At the MS0 level, HfZr2S4Se2 (space group P3m1) shows a calculated widest gap near the Fermi level of 0.923 eV and a calculated gap between filled and empty levels of 0.923 eV.
According to r2SCAN+SOC, a neutral Si interstitial in La2CoSi (space group R3m) (28-atom cell, from the pure elements) (remark: doubtful: it includes the strain energy of another functional's geometry) has a formation energy of -0.9 eV.
According to MS-PBEl, Ca3Ag2Al7 (space group R-3m) has a density of states within about 0.4 eV of the Fermi level of 0.369 states/eV per atom.
At the DFT (r2SCAN) level, Mg3NbIr4 intermetallic (space group P4/mmm) shows a lattice constant a of 4.392 Å and a lattice constant c of 6.228 Å.
At the rev-vdW-DF2 level, Y3Au2Ag3 (space group P-62m) shows a calculated band gap of 0.0 eV.
According to r2SCAN+SOC, a sheet of ZrSnS4 (space group Cm) (2 layers) has an ionization energy of 6.9 eV.
According to r2SCAN+SOC, the (100) facet of strontium palladium antimonide (SrPdSb) (space group I4_1md) (9.0-Å-thick slab) has a work function of 3.5 eV.
At the DFT-PBEsol level, Ti2NbSn intermetallic (space group Cmcm) shows a density of states within about 0.2 eV of the Fermi level of 0.905 states/eV per atom, a shear modulus (Hill average) of 60.29 GPa, a Young's modulus (Hill average) of 158.0 GPa, a Poisson's ratio (Hill average) of 0.310, a longitudinal speed of sound in a polycrystal of 5.478 km/s and a transverse speed of sound in a polycrystal of 2.872 km/s.
At the DFT (r2SCAN) level, scandium iridium oxide (ScIrO4) (space group P2_1/c) shows a formation energy of -2.0 eV/atom.
According to DFT (r2SCAN), the (110) facet of Ca2LaCu intermetallic (space group P4mm) (7.6-Å-thick slab) has a density of states within about 0.2 eV of the Fermi level of 1.153 states/eV per atom.
According to r2SCAN+D3(BJ), an As-for-Se substitution (AsSe) (site 1 of 3) in zirconium tin selenide (ZrSn3Se8) (space group P2/m) (site fraction 1/16) has a lattice constant a of 5.805 Å, a lattice constant b of 7.888 Å, a lattice constant c of 6.835 Å, a mean distance from the doped site to its 3 nearest neighbours of 2.714 Å and a change in volume per atom of -1.304 %.
At the hybrid DFT (HSE06) level, Cu4Al intermetallic (space group P-3m1) shows a density of states within about 0.2 eV of the Fermi level of 0.218 states/eV per atom.